Calculated properties

* amorphous In-Zn mixed oxide with a molar In-to-Zn ratio of 1:2, Zn atom (bonded to 5 O; to 4 O without the defect; 2.72 Å from the defect) at interstitial H (charge -1; as a hydroxyl; nearest metals Zn at 2.5 Å, Zn at 2.7 Å, In at 2.8 Å, Zn at 2.8 Å and In at 3.1 Å): LAK on r²SCAN geometries (remark: such values missed their lab check; a learned potential made the glass; it may ionize in a larger cell; metals trap two of the electrons, and in HSE06 such forms are almost never as stable as charge +1; includes a lasting rearrangement of the glass) quadrupole coupling C_Q of ⁶⁷Zn 24.3 MHz
* SiGe (F-43m) at a substitutional Se doping level of 3.7×10²⁰ cm⁻³ (Si-site dopant fraction x = 1.56%), ordered alloy, periodic array of neutral dopants, at the undoped r2SCAN lattice, a competing form, site symmetry 3m: r²SCAN (remark: not checked against measurements) energy relative to the preferred form with site symmetry -43m 0.47 eV, mean nearest-neighbor distance of Se 2.655 Å, shortest nearest-neighbor distance of Se 2.479 Å, longest nearest-neighbor distance of Se 3.181 Å, displacement of Se from the lattice site 1.00 Å